First-principles data

crystal & symmetry & case & functional & remark & result \\
\hline
ICl & Cm, #8 & Br dopant on a Cl site (2-fold site), site fraction 1/16 & SCAN+rVV10 & - & theoretical widest gap near the Fermi level 2.255 eV; theoretical gap between filled and empty levels 2.255 eV \\
Na2CdSiSe4 & I-4 & V substituting for Si, 1 in 4 & HSE12s & - & theoretical widest gap near the Fermi level 2.329 eV; theoretical gap between filled and empty levels 2.329 eV; net spin moment of the cell 1 μB; largest spin moment on one atom 1.208 μB \\
AlZn2Ba2 & C2/m, #12 & - & DFT-PBEsol & - & lattice constant a 11.28 Å; lattice constant b 4.932 Å; lattice constant c 11.34 Å \\
Sn2ZrS2Se4 & Cm, #8 & isolated sheet, 1 layer thick & rVV10 & - & theoretical smallest direct gap 0.686 eV \\
CoFe5 & P2/m, #10 & - & DFT (LDA) & - & density of states within about 0.4 eV of the Fermi level 0.930 states/eV per atom; spin polarisation near the Fermi level 10.24 %; largest spin moment on one atom 2.503 μB \\
SiGeC4N8 & P-43m, #215 & - & MS0 & - & theoretical band gap 4.80 eV \\
PdRhCa2N & P4/mmm, #123 & neutral antisite Ca on the Pd sublattice, simulation box of 40 atoms & DFT-PBEsol & doubtful: the average over energy may be far from the value at the Fermi level itself, and can even change the other way & density of states within about 0.4 eV of the Fermi level 0.422 states/eV per atom \\
LaTiO3 & R-3c & F substituting for O, 1 in 18 & DFT-r2SCAN & - & density of states within about 0.4 eV of the Fermi level 0.562 states/eV per atom \\
Sc5SbSe4 & C2/m, #12 & Te dopant on a Se site (site 1 of 2), site fraction 1/12 & DFT-HSE06 & - & density of states within about 0.4 eV of the Fermi level 0.436 states/eV per atom \\
ZnIr3 & Imm2, #44 & (100) surface plane, film thickness 4.1 Å & DFT (LDA) & - & density of states within about 0.2 eV of the Fermi level 1.452 states/eV per atom \\
AlLaSi2 & P-3m1, #164 & - & DFT-HSE06 & - & theoretical band gap 0.00 eV \\
Zn4Cu8Ca & C2/m, #12 & Hg dopant on a Zn site, site fraction 1/8 & DFT-r2SCAN & - & density of states within about 0.4 eV of the Fermi level 0.338 states/eV per atom \\
Ir3RuCa2Si4 & P-4m2, #115 & Y dopant on a Ca site, site fraction 1/8 & DFT-HSE06 & - & density of states within about 0.4 eV of the Fermi level 0.333 states/eV per atom \\
Rh6Ti2B & Fm-3m, #225 & neutral antisite B on the Rh sublattice, 36-atom supercell, referenced to the pure elements & DFT-PBEsol & doubtful & formation energy 1.06 eV \\
Co4CaAs2 & P42/mnm, #136 & (001) surface plane, film thickness 9.0 Å & DFT-PBEsol & - & surface energy 2.03 J/m² \\
Zn5Hg2Te7 & I-4m2, #119 & neutral vacant Zn site (site 1 of 3), simulation box of 28 atoms & DFT-r2SCAN & - & mean outward shift of the defect site's first shell of neighbours -0.144 Å; largest shift of a host atom 0.191 Å \\